Q: What does r²SCAN give for hexagonal MoV<sub>4</sub>S<sub>8</sub> [P6<sub>3</sub>/mmc, No. 194]?
A: The net moment is 0.16 μB/atom.